First-principles data

formula	space group	system	method	remark	mean of the two principal surface stresses (tension positive) [N/m]
Hg2Cd2ZnTe5	No. 119	(100) face, outermost layer Hg2Cd2ZnTe5, subsurface Hg2Cd2ZnTe5	r2SCAN+rVV10	-	0.4
WCoP	No. 62	(100) face, outermost layer W, subsurface Co	DFT-r2SCAN	-	2.2
LaCoZn2	No. 63	(010) face, outermost layer La, subsurface 2 Zn	DFT-r2SCAN	-	0.5
NbW5	No. 65	(110) face, outermost layer half a plane of Nb, subsurface W	DFT-r2SCAN	-	3.2
monoclinic SnF2	-	(10-1) face, outermost layer F, subsurface F	DFT-r2SCAN	-	0.4
Zr2Ni2Sn	No. 127	(110) face, outermost layer half a plane of Sn, subsurface Zr	DFT-r2SCAN	-	1.4
ordered Hg0.5Zn0.5S	No. 115	(001) face, outermost layer half a plane of Hg, subsurface S	DFT-r2SCAN	-	0.0
BeP2	No. 92	(101) face, outermost layer BeP, subsurface P	DFT-r2SCAN	-	1.2
Zr8C2N3	No. 12	(310) face, outermost layer Zr, subsurface half a plane of Zr and N	DFT-r2SCAN	-	1.0
LaNiBN	No. 129	(001) face, outermost layer N, subsurface La	DFT-r2SCAN	-	3.7
Y6Ge2Te3S	No. 12	(001) face, outermost layer half a plane of S, subsurface Y	r2SCAN+rVV10	-	0.2
Ca3Cu4Al2	No. 12	(010) face, outermost layer Ca3Cu4Al2, subsurface Ca3Cu4Al2	DFT-r2SCAN	-	0.4
Sr4Ti4O11	No. 38	(100) face, outermost layer half a plane of Sr2O, subsurface O	DFT-r2SCAN	-	1.0
Heusler Co2VGa	-	(110) face, outermost layer Co2VGa, subsurface Co2VGa	DFT-r2SCAN	-	2.6
BaCaAu3	Cmcm	(010) surface, ending in Ca over Au	DFT-r2SCAN	-	0.7
SrSn(PO4)2	No. 15	(100) face, outermost layer half a plane of Sr, subsurface O	DFT-r2SCAN	-	-0.8
Sr3Ag4In4	No. 71	(001) face, outermost layer half a plane of SrAg2, subsurface Sr	DFT-r2SCAN	-	0.2
TiV2N	No. 129	(001) face, outermost layer TiN, subsurface V	DFT-r2SCAN	-	5.3
InTe2Se	P21/m	(100) surface, ending in TeSe over Te	r2SCAN+rVV10	-	0.8
Ba2Mg3Si4	No. 12	(010) face, outermost layer Ba2Mg3Si4, subsurface Ba2Mg3Si4	DFT-r2SCAN	-	0.4
YH3	P63cm	(11-20) surface, ending in half a plane of H over 3 H	DFT-r2SCAN	-	1.4
Zr4N3	No. 139	(101) face, outermost layer half a plane of Zr, subsurface ZrN	DFT-r2SCAN	-	1.4
BaCaCoN2	C2/m	(001) surface, ending in Ba over N	DFT-r2SCAN	The ionisation energy lies outside the usual range, so it may be wrong	1.1
scheelite-type KReO4	-	(001) face, outermost layer 2 O, subsurface KRe	DFT-r2SCAN	-	0.3
C15 HfCo2	-	(100) face, outermost layer half a plane of Hf, subsurface 2 Co	DFT-r2SCAN	-	1.3
WRh3	No. 194	(0001) face, outermost layer WRh3, subsurface WRh3	DFT-r2SCAN	-	3.7
TiTaN	No. 62	(110) face, outermost layer Ta, subsurface TiN	DFT-r2SCAN	-	2.1
LiYCu2P2	No. 164	(01-11) face, outermost layer half a plane of Li, subsurface Cu	DFT-r2SCAN	-	1.2
Ag3SbF12	No. 2	(1-10) face, outermost layer F, subsurface F and F	DFT-r2SCAN	-	0.6
koutekite (Cu5As2)	-	(021) face, outermost layer 2 Cu, subsurface CuAs2	DFT-r2SCAN	-	0.8
beta-Mn2V2O7	-	(010) face, outermost layer Mn, subsurface 2 O	r2SCAN+U	-	-0.1
Co3B	No. 62	(110) face, outermost layer CoB, subsurface 4 Co	DFT-r2SCAN	-	2.8